Simulation summary

With r2SCAN + one-dimensional multiphonon theory with HSE06 coupling, we obtain for C on Si's site next to N on Si's site in diamond cubic Si in Fd-3m (net spin 1 μB at charge 0 and 0 μB at charge -1) (remark: other routes probably dominate; such values missed their lab check badly, and real capture can be far faster) a direct MPE electron capture cross section at 300 K (initial charge 0) of 1.1e-17 cm².

Calculations on a C atom (bonded to H, 2 C and Ru; C-C 1.49 to 1.50 Å, C-Ru 2.16 Å) of intact adsorbed RuCp2 on bare Rh(111) (coverage 1.01 per nm²) with r2SCAN+rVV10 (remark: partly dissociated, with a bond stretched by over 18%; at best metastable, as a reacted form is lower) yield a d(C–H) of 1.10 angstrom and a height relative to the topmost heavy atom of the surface before adsorption of 2.7 angstrom.

With LAK with a full core hole on r2SCAN geometries, we obtain for an O atom (of a hydroxyl; neighbours Ga at 1.93 Å (which has 5 O), In at 2.21 Å (6 O), Ga at 2.34 Å (5 O); H at 0.983 Å; 0.98 Å from the defect) at interstitial H (charge +1; as a hydroxyl; nearest metals Ga at 2.4 Å, In at 2.6 Å, Ga at 2.8 Å, Ga at 2.9 Å and In at 3.0 Å) in amorphous In-Ga oxide (In:Ga = 2:1) (1 eV broadening, energy scale calibrated to ZnO's measured peak) (remark: such values missed their lab check; a learned potential made the glass) an O K-edge absorption onset at a cross section of 0.25 Mb of 533.75 eV, an O K-edge XAS centroid (528–548 eV) of 539.60 eV, an energy of the 1st of 2 peaks in the oxygen K-edge X-ray absorption spectrum of 537.2 eV and an absorption peak position E_peak at the O K edge (peak 2 of 2) of 539.3 eV.

With DFT-HSE06, we obtain for interstitial oxygen near the interface between amorphous Al2O3 and bixbyite In2O3(001) (2.7 Å into the amorphous Al2O3 from interface 2, bonded to 1 Al + 1 In + 1 O at charge +2, bonded to 3 Al at charge -2) (remark: one site in one model; the defect moves or rebonds away from this site; its depth differs with its charge; this method missed its lab check) an isotropic part of the 17O hyperfine tensor at the atom with the largest spin, charge state -1 of -30.8 MHz.

Calculations on iron replacing hafnium (Fe(Hf)) in HfZrO4 in Pc (overall spin moment 5 μB when the defect charge is -1, 4 μB when it is -2) with DD-r2SCAN (remark: such values missed their lab check) yield an Eem for electron capture at q = -1 (vertical, if radiative) of 1.45 eV and a vertical excitation energy from the defect level to the CBM, initial charge state -2 of 3.47 eV.

Calculations on a Ga dangling bond (backed by three N) with added F near the interface of Si3N4 on the polar faces of GaN (0.6 Å into the GaN from interface 1, the Ga face, (0001), of GaN against Si3N4) with DFT-r2SCAN (remark: one site in one model; the site was built around H, so may be tight; a lower structure may be missing; not checked against measurements) yield a F dissociation energy to an interstitial site 4.9 Å into GaN, EF at EV of GaN (positive if bound) of 3.41 eV, a fluorine binding energy (> 0 if bound) relative to the interstitial 4.9 Å within GaN, EF at mid-gap of GaN of 4.32 eV and an E_bind(F) w.r.t. F_i 4.9 Å into GaN, positive if bound, EF at CBM(GaN) of 3.84 eV.

Calculations on the gas-phase oxidative addition Ir(acac)(cod) + CH3CH2I → Ir(C2H5)(acac)(cod)I (acac: acetylacetonate, cod: 1,5-cyclooctadiene) with transition-state theory with Eckart tunneling on PBE0-D3(BJ)//ωB97X-D3(BJ) (remark: the same calculation in ωB97M-V missed its lab check on rates; may be far slower at low pressure; backside and radical paths weren't searched) yield a log10 of the bimolecular rate constant in cm³/(molecule·s) at 100 °C (high-pressure limit) of -33.0, a log10 of the bimolecular rate constant in cm³/(molecule·s) at 200 °C (high-pressure limit) of -29.3, a log10 of the bimolecular rate constant in cm³/(molecule·s) at 300 °C (high-pressure limit) of -26.9 and a log10 of the bimolecular rate constant in cm³/(molecule·s) at 400 °C (high-pressure limit) of -25.2.

With DFT-HSE06, we obtain for the fluorine–nitrogen complex (F(O)–N(O)) in alpha-Al2O3 in R-3c (charge -1, spin 1/2, about C1 symmetry, nucleus: O with 4 Al at 1.83 to 1.95 Å, 1.88 Å from the atom with the most spin) (remark: this charge is never the stable one) a Fermi contact hyperfine coupling a_iso of ¹⁷O of -99.7 MHz, a uniaxial hyperfine constant b of the oxygen-17 nucleus (A∥ = a + 2b) of -5.72 MHz, a ¹⁷O CQ of 2.57 MHz, a nuclear quadrupole coupling asymmetry η of 0.30, a site spin magnetisation (Voronoi-cell integration) of 0.055 electrons and a s-orbital spin population in the atom's PAW sphere of 0.010 electrons.

With r2SCAN ΔSCF on r2SCAN+rVV10 geometries, we obtain for a C atom (in C6H16NSi; bonded to 3 H and C; one of 4 alike) of reacted SiH3(NiPr2) (split into C6H16NSi (on O) and H (on Si)) on non-crystalline SiO2 carrying 4.1 OH per nm² of surface (θ = 0.69 nm⁻²) (remark: not checked against measurements; one small patch, and a learned potential made the glass; the surface is metastable, as it has a lower form; other products may be lower) a ΔEB(C 1s) relative to C coordinated by 3 H and one C in SiH3(NiPr2) gas of -0.16 eV.

With r2SCAN+rVV10//rev-vdW-DF2, we obtain for the reaction NbH3Cp2(g) + 13/3 SiH2I2(g) → NbSi2(s) + cyclo[CH(SiH3)CHCHCHCH](g) + 5/3 CH3CCH(g) + 4/3 SiI2(g) + 1/2 H2(g) + 6 HI(g) (remark: this method missed its lab check, putting depositions too far uphill) an electronic contribution to the reaction energy of 7.86 eV, a Gibbs free energy of reaction at 200 °C and 1 bar partial pressure of each gas of 3.97 eV, a Gibbs free energy of reaction at 300 °C and 1 bar partial pressure of each gas of 3.22 eV and a Gibbs free energy of reaction at 400 °C and 1 bar partial pressure of each gas of 2.47 eV.

Calculations on a freestanding ZrO2 membrane with (001) faces and 6 cation layers, derived from the polar oIII polymorph (Pca2_1) (polar axis c, 1×2 cell, with 2 × (OH⁻ added on the positive face and H⁺ added on the negative face), doped with 1 N for O and 1 F for O per 53 Å² cell, dopants in the outermost cation layer at the polarization's negative face) with r2SCAN+rVV10 (remark: not checked against measurements) yield a shortest N–F distance of 2.96 angstrom and an avg. bond-vector change (far from dopants) of 0.01 angstrom.

With DFT-HSE06, we obtain for a Si vacancy with added H near the interface of SiO2 on Si0.75Ge0.25(001) strained to Si (z = 3.5 Å into Si0.75Ge0.25, with z = 0 at interface 1) (remark: one site in one model; a nearby site is lower; the defect moves or rebonds away from this site; this method missed its lab check) a 0/-1 trap level above the Si0.75Ge0.25 valence band edge of 0.34 eV.